Task: estimate the DFT (PBEsol) result for rock-salt InAs (space group Fm-3m) (remark: doubtful).
Answer: density of states within about 0.4 eV of the Fermi level 0.521 states/eV per atom